First-principles data

interstitial H near the interface of amorphous HfO2 on monolayer WS2 (4.3 Å into the amorphous HfO2 from interface 1, bonded to 1 Hf + 1 O at charge +1, bonded to 2 Hf at charge -1) was studied in TASK (remark: one site in one model; one charge is only metastable; its depth differs with its charge; the same calculation in HSE06 missed its lab check), where its defect level (+1/-1) above the valence band edge of monolayer WS2 equals 2.27 eV.